First-principles data

crystal	functional	remark	thermochemical reaction threshold ΔE(0 K) [eV]
gas-phase dissociative ionization e⁻ + IrCp(C2H4)(CO) → Ir(C2H4)(CO) + Cp⁺ + 2 e⁻	r2SCAN-D4//ωB97X-D3(BJ)	not checked against measurements	12.25
ion-pair production in the gas phase (e + AgCl(C₂H₄) → C₂H₄⁺ + AgCl⁻ + e)	PBE0-D3(BJ)//ωB97X-D3(BJ)	not checked against measurements	9.83